Calculations on FeCu4S4 (I-42m) with rVV10+SOC yield a net moment of 0.44 μB per atom. With rMS-RPBEl, we obtain for monoclinic VPb2Br6 (C2/m) (on the lattice of VPb2I6) a net moment of 0.33 μB per atom. With DFT (LDA), we obtain for tetragonal Mn5Fe3N2 (I4/mmm) a net moment of 2.27 μB per atom. Calculations on cubic Cs2KCuF6 (Fm-3m) (-1.6% biaxial strain in the (111) plane) with DFT-HSE06 yield a net moment of 0.20 μB per atom.